Simulation summary

MnTi₂O₄ (I4₁/a, #88) / r2SCAN+U / C16 1.8 GPa
Tc₈N (P-3m1, #164) / r2SCAN / 4d-projected local density of states at the Fermi level per eV per technetium atom 0.75 / 2p-projected local density of states at the Fermi level per eV per nitrogen atom 0.13
KCdVCl6 (Cc) / r2SCAN+U+rVV10 / largest local spin moment inside an integration sphere 1.75 μB / energy by which the best altermagnetic configuration is favored over the best non-altermagnetic one -0.6 meV per magnetic atom
CaBeB14 (Imma) / r2SCAN / Bader partial charge averaged over Ca sites 1.44 e / Bader partial charge averaged over Be sites 1.71 e / Bader partial charge averaged over B sites -0.23 e